DFT results

S replacing a dangling-bond N atom whose three back-bonds go to Ga, near the Si3N4/GaN interface on the polar faces of GaN, 1.1 Å into the GaN from interface 2, the N face, (000-1), of GaN against Si3N4
functional: DFT-r2SCAN
remark: one site in one model; not checked against measurements
passivation reaction energy (negative if exothermic) exchanging atoms with orthorhombic S8 and N2 molecules (Fermi level at mid-gap of GaN): -1.62 eV